Simulation summary

r2SCAN+rVV10 predicts that Ge3S2Te4 (P3m1) (+1% biaxial strain in the (0001) plane) has a density of states within about 0.2 eV of the Fermi level of 0.585 states/eV per atom, an energy relative to the unstrained cell of 1.471 meV/atom and a mean in-plane stress, positive in tension of 0.958 GPa.
SCAN gives I3InK (R-3) a formation energy of -1.14 eV per atom.
PBEsol gives Ag2Al4CuIr (P3m1) ((0001) biaxial strain, ε = +0.5%) a density of states within about 0.2 eV of the Fermi level of 0.229 states/eV per atom, an energy relative to the unstrained cell of 0.481 meV/atom and a mean in-plane stress, positive in tension of 1.217 GPa.
HSE06 predicts that Au6MnTa (C2/m) has a volume of 17.2 Å³ per atom.
rev-vdW-DF2 gives C2CaF6O6S2 (R-3) an electron effective mass of 0.90 electron masses.
HSE06 predicts that IrPt5 (C2/m) (at 16 GPa) has a volume of 14.2 Å³ per atom.
HSE06 gives BaGaInO4 (Imma) a calculated band gap of 2.95 eV.
PBEsol gives C8CoRu3Sc4 (I-42m) (pressure: 6 GPa) a density of states within about 0.4 eV of the Fermi level of 0.420 states/eV per atom.